Calculated properties

Q: What does AMSET, without screening, in r²SCAN with spin-orbit coupling give for ZnAs (Pbca) (temperature: 600, carriers: electrons, doping: 19)?
A: The electron mobility at 600 K (AMSET) is 167 cm² V⁻¹ s⁻¹, the S (AMSET, n_e = 10¹⁹ cm⁻³, T = 600 K) is -349 uV/K and the maximum n-type power factor at 600 K (AMSET) is 51.6 μW/(cm K²).

Q: What does r2SCAN give for Ag2LaSi2 (No. 139)?
A: The net magnetization is 0.00 μ_B/atom.

Q: What does Boltzmann equation in r²SCAN+U give for Ca3Mn2O7 (Cmc21)?
A: The wave-like tunneling fraction of the lattice thermal conductivity at room temperature from the Boltzmann transport equation with r2SCAN+U is 15.90 % and the average frequency-normalised phonon broadening at room temperature from r2SCAN+U Boltzmann transport calculations is 2.32 %.

Q: What does strained cells' levels (r²SCAN, without spin-orbit coupling) give for Ga2SbP (No. 122) (temperature: 300, bands: hse06, carriers: electrons, doping: 19)?
A: The electron deformation potential is 5.4 eV.